First-principles data

Ni2Al3 (#164), vacancy-mediated Ca diffusion, on Al's site, paired with a vacancy of Al | RPBE on r²SCAN geometries (remark: not checked against measurements; activation energies built on it missed their lab check) | migration barrier within the (001) plane: 2.62 eV | upper bound on the 3D migration barrier: 2.91 eV | highest transition-state energy among the impurity hops, referenced to the ground-state impurity–vacancy complex: 2.62 eV
single Ni impurity in phosphosilicate glass at 1 P : 8 Si, mean over cells' lowest sites | PBEsol on r²SCAN geometries (remark: not checked against measurements; the glass is a bond-switching model; this method may prefer other sites) | trap level E_t − E_v (+/0): 2.74 eV | acceptor ionization energy (0/−): 3.66 eV
non-crystalline In–Ga–Zn oxide with [In]:[Ga]:[Zn] = 3:1:2, O atom (bonded to 2 In and 1 Ga; 2.38 Å from the defect) at interstitial H (charge -1; as H on metal; nearest metals Zn at 1.7 Å, In at 1.8 Å, In at 2.8 Å, In at 2.8 Å and Ga at 3.4 Å) | r²SCAN (remark: such values missed their lab check; a learned potential made the glass; usually not the lowest form at this charge) | C_Q (e²qQ/h) of ¹⁷O: 5.38 MHz | EFG tensor asymmetry: 0.55
Pd-doped Σ7 (0001) twist grain boundary in hcp Ru, one solute atom per 1.33 nm² | RPBE (remark: only its sign in r2SCAN was checked against measurements) | Rice-Wang change in cleavage work per impurity atom (negative when embrittling), impurity at its minimum-energy site on either cleaved surface: -0.44 eV
AlSb, Cu interstitial, charge +1, no free-carrier scattering | PBEsol (partly with r²SCAN force constants) + T-matrix and Boltzmann transport (remark: the same calculation in r2SCAN missed its lab check on dopants that give free carriers; the defect's scattering is probably a little low; rough, as an atom is too loosely held to be harmonic) | concentration of defects at which the phonon thermal conductivity at 300 K falls by 10%: 1.1e+19 cm^-3 | concentration of defects at which the phonon thermal conductivity at 300 K falls by 50%: 1.7e+20 cm^-3
GaAs (F-43m), O on As's site at the As core of the Lomer edge dislocation, Burgers vector 1/2⟨110⟩, line along ⟨110⟩, glide plane (001), core structure: 5/7 ring, one defect per 16.0 Å of line | r²SCAN (remark: this method missed its lab check in Si; includes the potential of a charged line, which depends on the cell; the crystal between the cell's cores is strongly sheared) | dislocation binding energy for a Fermi level 0.24 eV above the valence band maximum, positive if attractive: 1.43 eV | dislocation binding energy for a Fermi level 0.37 eV above the valence band maximum, positive if attractive: 1.43 eV
amorphous In-Ga-Zn oxide (In:Ga:Zn = 1:2:1), Zn atom (bonded to 4 O and 1 H; to 6 O without the defect; 1.79 Å from the defect) at an O vacancy with one H 3.3 Å away (charge -1; as H on metal; the missing O was bonded to 2 Ga and 1 Zn; the metals nearest to the vacant site are In at 1.5 Å, Ga at 1.8 Å, Zn at 2.1 Å, In at 3.2 Å and Ga at 3.3 Å) | r²SCAN (remark: not checked against measurements; a learned potential made the glass; metals trap two of the electrons, and in HSE06 such forms are almost never as stable as charge +1; without the cell's charged background, about 0.2 eV higher per unit of positive charge; with the core hole its sign may differ) | initial-state chemical shift of the Zn 1s binding energy from its mean in the defect-free film: 0.08 eV | initial-state contribution to the Zn 1s binding energy shift, referenced to the same atom with no defect present: 0.07 eV
1T-HfS2-monolayer-supported In3 cluster, unreacted with the surface | r²SCAN+rVV10 (remark: this method missed its lab check) | total energy difference, heaped or upright configuration minus flat-lying configuration: 0.99 eV
(101) surface of α-cristobalite SiO2 with 4.9 Q³ silanols/nm², band of the rock of CH3 bonded to Si (mixed with the antisymmetric Si-C stretch of CH3 bonded to Si; motion of the slab's own bonds; the 3rd highest in wavenumber of 3 such; 2 modes per cell) at the reacting site before the step O-SiMe3* + SiH2(NEt2)2 → O-SiH2(NEt2)* + SiMe3(NEt2) (earlier: SiMe3(NMe2) binds at O-H and loses NMe2 as HNMe2), 1.6 nm² cell | GGA-PBEsol (remark: such values missed their lab check in r2SCAN+rVV10; less sure, as it couples to atoms that were held) | intensity-weighted band center in the harmonic approximation: 641 1/cm
polar o-HfO2 with 6.25% of the cations replaced by Gd and 1.56% of the O sites left vacant as compensation, (111) film at 0% biaxial strain, one quasi-random Hf30Gd2O63 cell, uniform polarization reversal with oxygen crossing the cation planes, through Pbcm | r²SCAN+rVV10 (remark: this method missed its lab check; real films switch at far lower fields) | intrinsic switching field from the maximum slope of the energy path, forward: 18.7 MV/cm | homogeneous-switching coercive field from the path's steepest slope, backward: 18.1 MV/cm
aqueous [Ge(C6H4O2)2(OH)(H2O)]⁻, octahedral, singlet, ligand bound by 4 phenolic O; ligand, in any protonation state: catecholate | B3LYP-D4/C-PCM with no outer waters | length of the O–H bond to the most positive H atom: 0.972 Å | ZPE: 560.2 kJ/mol | ligancy of Ge: 6
NH3 adsorbed on a (211) iridium surface already carrying 1.6 ethylcyclopentadienyl ligands per square nanometer, 1.82 nm² cell | rev-vdW-DF2 (remark: this method missed its lab check on clean surfaces) | adsorption energy, with more negative values meaning stronger binding: -1.13 eV
non-crystalline In–Ga–Zn oxide with [In]:[Ga]:[Zn] = 1:4:1, Zn atom (bonded to 5 O and 1 H; to 5 O without the defect; 1.80 Å from the defect) at interstitial H (charge -1; as H on metal; nearest metals Ga at 1.6 Å, Zn at 1.8 Å, Ga at 2.8 Å, Ga at 2.9 Å and In at 3.1 Å) | LAK on r²SCAN geometries (remark: such values missed their lab check; a learned potential made the glass; usually not the lowest form at this charge; includes a lasting rearrangement of the glass) | ⁶⁷Zn NQCC (C_Q): 11.4 MHz
Si(001) with an overlayer of SiO2 (model 3), Si vacancy with added H (charge 0; spin moment 1 μB; 3.0 Å into the Si from the interface; nearest its centre are H at 0.6 Å, Si at 1.8 Å and Si at 2.1 Å) in a stack | PBEsol on HSE06 geometries (remark: atoms' shifts narrowly missed their lab check; one small model of the interface; atoms move off their sites) | change in initial-state Si 2p binding energy caused by the defect at one atom 1.8 Å from its centre: 0.57 eV | change in initial-state Si 2p binding energy caused by the defect at one atom 2.1 Å from its centre: -0.20 eV | change in initial-state Si 2p binding energy caused by the defect at one atom 2.5 Å from its centre: 0.33 eV | change in initial-state Si 2p binding energy caused by the defect at one atom 2.7 Å from its centre: 0.02 eV | change in initial-state Si 2p binding energy caused by the defect at one atom 3.2 Å from its centre: 0.65 eV | change in initial-state O 1s binding energy caused by the defect at one atom 3.4 Å from its centre: 0.18 eV
a-In-Zn-O (cation ratio In:Zn = 5:1), O atom (bonded to 4 In; 3.00 Å from the defect) at an O vacancy (charge 0; the missing O was bonded to 2 In and 1 Zn; nearest metals In at 1.2 Å, In at 2.1 Å, Zn at 2.2 Å, Zn at 3.1 Å and In at 3.4 Å) | HSE06 on r²SCAN geometries (remark: such values missed their lab check; a learned potential made the glass) | C_Q (e²qQ/h) of ¹⁷O: 2.15 MHz
Mo(110) with one threefold-site O atom per two top-layer Mo atoms (2×1 periodicity), C atom (bonded to 3 H and C; C-C 1.51 Å) of intact adsorbed Hf(NEtMe)4, coverage 0.55 per nm² | r²SCAN on r²SCAN+rVV10 geometries (remark: at best metastable, as a reacted form is lower) | atoms-in-molecules (AIM) charge on C in the ground state: 0.00 e | Bader charge of C with the core hole (hole charge included): -1.14 e | Bader electrons gained by the adsorbate upon core-hole creation (overestimates the charge transfer): 0.44